{"compound": "InGaZnO₄ (amorphous, quench rate = 270 K/ps)", "system": "O atom (bonded to 2 Ga and 1 Zn; 3.35 Å from the defect) at interstitial H (charge -1; as a hydroxyl; nearest metals Zn at 2.4 Å, Zn at 2.4 Å, In at 2.5 Å, Ga at 2.6 Å and In at 2.6 Å)", "method": "DFT (r2SCAN)", "remark": "not checked against measurements; a learned potential made the glass; metals trap two of the electrons, and in HSE06 such forms are almost never as stable as charge +1; without the cell's charged background, about 0.2 eV higher per unit of positive charge; with the core hole its sign may differ", "O 1s binding energy shift without final-state effects, relative to the O average in the defect-free film [eV]": 0.44, "initial-state chemical shift of the O 1s XPS binding energy from the same atom's defect-free value [eV]": 0.24}